HSE06 gives LiCa3Mg5P5S (P3m1, trigonal) a formation enthalpy of -1.19 eV per atom.

r2SCAN gives Zn2AuGaSe4 (I-42m, tetragonal) a formation enthalpy of -0.61 eV per atom.